Simulation summary

* 2H delafossite silver aluminate, Co_Al, 1/8 substitution: OFR2 (remark: doubtful: it includes the strain energy of another functional's geometry) energy of substitution 4.30 eV
* MgPt₅Ga (P4/mmm, no. 123), Al_Ga, 1/4 substitution: HSE06 energy of substitution -0.74 eV
* ZnGePAs (Cc, no. 9), Se_P, 1/8 substitution: r2SCAN+D3(BJ)-ATM+SOC (remark: doubtful: it includes the strain energy of another functional's geometry) energy of substitution 0.64 eV
* CsK2Sb (Fm-3m), Na substituting for Cs, 1 in 8: PBEsol energy of substitution 0.47 eV